First-principles data

Compound  Space group  System  Theory  Remark  Result
porous carbon-doped oxide (SiCOH) with a methyl-to-silicon ratio of 2:3 (Si27C18O45H54 supercell)  -  one H2O molecule, at one cell's lowest site, centred 2.37 Å from the nearest atom of the undisturbed glass, closest contact H to O 2.02 Å  PBE0-D3(BJ) on r²SCAN+rVV10 geometries  not checked against measurements; the glass is a bond-switching model  E_sol (vs. free gas, < 0 if bound) -0.44 eV
a-Ta2O5 slab with 4.7 surface OH per nm²  -  reaction O-H* + HfCpCl3 → O-Hf(C5H5)Cl2* + HCl (HfCpCl3 = trichloro(cyclopentadienyl)hafnium), 1.27 nm² cell, gas at 10 Pa  transition-state theory on optB88-vdW//r²SCAN+rVV10  r2SCAN+rVV10 missed its lab check on sticking probabilities; one patch of a glass that a learned potential made; other bonds change too; the slab has a lower form; with estimated vibrations  log10 of the reverse rate constant in s⁻¹ at 250 °C 9.7; log10 of the reactive uptake coefficient at 250 °C 0.0
HfO2 glass  -  reaction Hf-O + HBr → Hf-Br + H-O of one molecule with one Hf-O bond, at one 2.26 Å bond picked as typical, with the attacked Hf bonded to 7 O, and the leaving O to 4 Hf at angles of 103°, 114° and 137° to the bond  r²SCAN+rVV10  a learned potential made the glass; the molecule falls apart with no barrier  theoretical cell bandgap at the Γ point after the reaction 3.84 eV
InAs  F-43m  C on As's site at the antiphase boundary on (110), after sliding sideways from the ideal structure, charge -1  DFT-r2SCAN  -  net atomic charge of C from Bader analysis, site nearest the fault plane -1.22 e; nearest-neighbor distance of C on the site nearest the fault plane 2.017 angstrom; QTAIM charge of C at a site remote from the fault -1.36 e; shortest interatomic distance to C at a site far from the fault 2.231 angstrom
(-9 16 -7)/(-1 1 0) asymmetric tilt grain boundary with a 25.9° misorientation about [111] in fcc Cu  -  -  DFT-r2SCAN  -  site-to-nucleus distance of the largest interstitial site 1.93 angstrom
the reaction MoCp(CO)(NO)* → MoCp(CO)* + NO* on Mo(321)  -  -  rev-vdW-DF2  this method puts whole depositions too far uphill  Δ_rE for separately adsorbed species -0.29 eV
bare (110) face of tungsten  -  reaction Mo(CO)6 → Mo(CO)5* + CO* at a full inhibitor layer of 2,2,6,6-tetramethyl-3,5-heptanedione (enol) (bound by Hthd → C11H19O2* + ½ H2; 1.3 per nm²), less one molecule per cell,, 1.48 nm² cell, gas at 10 Pa  transition-state theory on r²SCAN+rVV10  not checked against measurements; an upper limit; with estimated vibrations  log10 of the reactive uptake coefficient at 250 °C 0.0
Al_Si in NiSi(111) (Ni/Si-terminated, site depth 0.3 Å)  -  axes b < a < c  RPBE on rescaled rev-vdW-DF2 geometries  the same calculation in rev-vdW-DF2 missed its lab check on pure metals  substitution energy of Al for Si relative to bulk Al and bulk Si -0.14 eV; solute segregation energy (zero at the corresponding site 4.9 Å deep, negative where this site is more stable) -0.04 eV
V_O near the a-SiO2/a-InGaZnO4 interface  -  0.8 Å into the amorphous InGaZnO4 from interface 1, at a site bonded to 1 Ga + 1 In + 1 Si  HISS  one site in one model; a metastable level in HSE06; the glass itself may hold the carrier; the same calculation in HSE06 missed its lab check  +1/0 trap level above the valence band edge of amorphous InGaZnO4 3.26 eV
the reaction BF3* → BF2* + F* on Ir(111)  -  -  harmonic transition-state theory on optB88-vdW//rev-vdW-DF2  the same calculation in rev-vdW-DF2 missed its lab check on barriers  base-10 logarithm of the forward reaction rate constant in s⁻¹ at 200 °C 2.8; base-10 logarithm of the forward reaction rate constant in s⁻¹ at 300 °C 4.3; base-10 logarithm of the forward reaction rate constant in s⁻¹ at 400 °C 5.3; log10 of the reverse rate constant in s⁻¹ at 300 °C, per site at unit coverages 12.1; log10 γ at 300 °C, γ = reaction probability per gas-surface collision -8.1
α-quartz SiO2  P3221  Zr on Si's site next to interstitial O, charge +2, spin 1, about C1 symmetry  r²SCAN on HSE06 geometries  such values missed their lab check; not corrected for spin contamination  spin-spin contribution to the zero-field splitting D 56823 MHz; magnitude of the zero-field splitting parameter E (spin-spin contribution only) 245 MHz
β-Si3N4(0001) (NH2: 6.0 nm⁻², NH: 6.0 nm⁻²)  -  band of the antisymmetric Si-N stretch of NH bonded to two Si (one mode per cell) at the reacting site after the step N-H* + Si(nPr)Cl3 → N-Si(nPr)Cl2* + HCl, 1.5 nm² cell  DFT-PBEsol  the product may have lower forms  average length of the bonds undergoing the stretching vibration 1.708 angstrom
gaseous TiCl(NH2)2  -  name: diamidochlorotitanium  binary-encounter-Bethe (BEB) theory on Hartree-Fock orbitals with an ωB97M-V threshold  not checked against measurements; Hartree-Fock's electronic state may differ from DFT's  total electron-impact ionization cross section Q_ion(8 eV) 0.0473 Å²; total electron-impact ionization cross section Q_ion(10 eV) 0.283 Å²; total electron-impact ionization cross section Q_ion(12 eV) 0.638 Å²; total electron-impact ionization cross section Q_ion(15 eV) 2.09 Å²; total electron-impact ionization cross section Q_ion(20 eV) 4.77 Å²; total electron-impact ionization cross section Q_ion(30 eV) 8.32 Å²
α-moly disilicide  I4/mmm  Cr replacing Mo  DFT-r2SCAN  not checked against measurements  minimum principal component of the elastic dipole tensor (positive = expansive) -6.8 eV; middle principal value of the elastic dipole tensor P_ij (positive = expands the crystal) -5.9 eV; P_1 (elastic dipole principal values ordered P_1 ≥ P_2 ≥ P_3, positive for dilatation of the crystal) -5.9 eV
the gas-phase reaction [Ag(Me-amd)]2 → 2 Ag(Me-amd)  -  Me-amd: N,N'-dimethylacetamidinato  a collision-limit estimate on CCSD(T)//PBE0-D3(BJ)  not checked against measurements  upper-limit estimate of log10(k_∞ / s⁻¹) at T = 200 °C -14.0; upper-limit estimate of log10(k_∞ / s⁻¹) at T = 300 °C -7.8; upper-limit estimate of log10(k_∞ / s⁻¹) at T = 400 °C -3.5
single O atom inserted into amorphous WSi2  -  in one cell, at the most stable site, with nearby atoms Si 1.68, Si 1.71, W 2.28 Å away, without zero-point energy  RPBE on rescaled r²SCAN geometries  not checked against measurements; the glass itself settled at a site, which makes this unsure; a learned potential made the glass  lowest site solution energy per atom referenced to gaseous O2 in its triplet state -2.07 eV